{"formula": "amorphous ternary oxide containing indium and zinc in a mole ratio of 1 to 3", "case": "O atom (bonded to 1 In and 3 Zn at 1.90 to 2.22 Å), non-defective cell, melt-quench realization 2", "xc": "LAK on r²SCAN geometries", "remark": "such values missed their lab check; a learned potential made the glass", "C_Q (e²qQ/h) of ¹⁷O [MHz]": 3.14}
{"formula": "gaseous NbO(OH)", "case": "name: hydroxooxoniobium", "xc": "B2GP-PLYP-D3(BJ)//ωB97X-D3(BJ)", "remark": "the singlet is spin-contaminated, so the true gap is probably about twice this", "electronic energy of the singlet state with respect to the triplet state [eV]": 0.20}
{"formula": "gaseous BMe(OMe)⁺", "case": "singlet, cation of: methoxo(methyl)boron", "xc": "ωB97X-D3(BJ)", "zero-point energy [eV]": 2.250}
{"formula": "Σ43 (335)[1-10] symmetric tilt grain boundary in fluorite NiSi2", "xc": "GGA-PBEsol", "remark": "not checked against measurements", "GBE (grain boundary energy) [J m⁻²]": 0.886}